{"compound": "RbKZn2BiAs", "space_group": "P3m1, trigonal", "method": "r2SCAN+rVV10", "electrons per atom (filled shells, Rb 4p)": 6.0, "band centre from the Fermi level (filled shells, Rb 4p) [eV]": -12.36, "electrons per atom (filled shells, K 3p)": 6.0, "band centre from the Fermi level (filled shells, K 3p) [eV]": -14.94, "electrons per atom (filled shells, Zn 3d)": 10, "band centre from the Fermi level (filled shells, Zn 3d) [eV]": -7.68}
{"compound": "Ni2FeTi3(PO4)6", "space_group": "R3, rhombohedral", "method": "r2SCAN+U", "electrons per atom (filled shells, P 3p)": 1.0, "band centre from the valence band top (filled shells, P 3p) [eV]": -7.90, "electrons per atom (filled shells, O 2p)": 5.0, "band centre from the valence band top (filled shells, O 2p) [eV]": -5.68}
{"compound": "Ti2Mn2Ir2ZnAl", "space_group": "P-4m2, tetragonal", "method": "r2SCAN", "electrons per atom (filled shells, Ti 3d)": 3.0, "band centre from the Fermi level (filled shells, Ti 3d) [eV]": -2.30, "electrons per atom (filled shells, Mn 3d)": 5.6, "band centre from the Fermi level (filled shells, Mn 3d) [eV]": -3.05, "electrons per atom (filled shells, Ir 5d)": 8.1, "band centre from the Fermi level (filled shells, Ir 5d) [eV]": -3.32}
{"compound": "Zr3Ni2PdZn3", "space_group": "P-62m, hexagonal", "method": "r2SCAN", "electrons per atom (filled shells, Zn 3d)": 9.9, "band centre from the Fermi level (filled shells, Zn 3d) [eV]": -7.28}